Compound; Case; Method; Ionization potential [eV]
As4 S3 Se3; 2D slab; SCAN; 5.77
Ca1 Cd1 Cl4; 2D slab, +3% uniaxial strain in its plane, at right angles to a shortest lattice vector; DFT-r2SCAN; 8.41
SnGeO2; sheet; WC; 5.39
Br1 Ge1 N1; 2D slab, on the lattice of TiNBr; DFT-PBEsol; 6.67